Computed values

- surface reaction CoCl2* + H* → CoCl* + HCl* on an Co/Si-terminated CoSi(100) slab precovered with 15.4 H adatoms per nm², lateral cell area: 1.17 nm²: RPBE//rev-vdW-DF2 (remark: the program warned about an electronic state; no saddle, and the path may rise further) proposed-path peak energy vs. separately adsorbed products 0.95 eV
- the reaction H2O2* → 2 OH* on Mo(110) precovered with 1.7 PhEt per nm², 1.75 nm² cell, PhEt: ethylbenzene: RPBE//rev-vdW-DF2 (remark: the search may have missed a lower arrangement of the layer; no saddle, as the path falls straight to the products; a reactant or product has no intact minimum) proposed-path peak energy vs. separately adsorbed products 4.70 eV, apparent barrier along the proposed path, referenced to the gas-phase reactant 0.04 eV
- the reaction Si3H8* → SiH3SiH2SiH2* + H* on Si-terminated NbSi2(10-12) precovered with 9.1 Cl per nm², 1.53 nm² cell: RPBE//rev-vdW-DF2 (remark: the surface itself rearranges; the layer rearranges into a lower form than its reference; the layer rearranges into a higher form than its reference, and a lower one may exist; the layer has a lower arrangement that the search missed; the search may have missed a lower arrangement of the layer; may include a further rebuilding of the surface; the barrier may be far too high, as the top wasn't joined to the reactant; getting through the layer probably has a higher barrier; no saddle, as the path falls straight to the products; further bonds break past the saddle) proposed-path peak energy vs. separately adsorbed products 1.95 eV
- HI* dissociation into H* and I* on F-covered Rh(111) (11.9 F atoms nm⁻²), lateral cell area: 1.01 nm²: rev-vdW-DF2 (remark: this method missed its lab check on clean surfaces' barriers; no saddle, as the path falls straight to the products) proposed-path peak energy vs. separately adsorbed products 0.64 eV
- dissociation of adsorbed TiCl into adsorbed Ti and Cl on the Al-terminated Al3Ti(110) surface precovered with 5.7 Al(CH3) per nm², lateral cell area: 1.4 nm²: rev-vdW-DF2 (remark: this method missed its lab check on clean surfaces' barriers; the layer rearranges into a lower form than its reference; an adsorbed state may be short-lived; the layer has a lower arrangement that the search missed; the search may have missed a lower arrangement of the layer; no saddle, and the path may rise further) proposed-path peak energy vs. separately adsorbed products 0.61 eV
- the reaction Si3H8* → SiH3SiH2SiH2* + H* on Ni/Si-terminated NiSi(111) precovered with 0.6 iPr-dad per nm², 1.54 nm² cell, iPr-dad: 1,4-diisopropyl-1,4-diazabutadiene: r2SCAN+rVV10//rev-vdW-DF2 (remark: the same calculation in rev-vdW-DF2 missed its lab check on clean surfaces' barriers; getting through the layer probably has a higher barrier; no saddle, as the path falls straight to the products; the top lies below the separated reactants or products) proposed-path peak energy vs. separately adsorbed products 1.30 eV, apparent barrier along the proposed path, referenced to the gas-phase reactant -0.91 eV
- SiH2I2* scission to SiH2I* + I* on Si-terminated CoSi2 (111) precovered by 4.0 C5H5 (Cp) nm⁻², lateral cell area: 1.49 nm²: r2SCAN+rVV10//rev-vdW-DF2 (remark: the same calculation in rev-vdW-DF2 missed its lab check on clean surfaces' barriers; the layer rearranges into a higher form than its reference, and a lower one may exist; the layer has a lower arrangement that the search missed; a lower path may have been missed; no saddle, and the path may rise further) proposed-path peak energy vs. separately adsorbed products 1.49 eV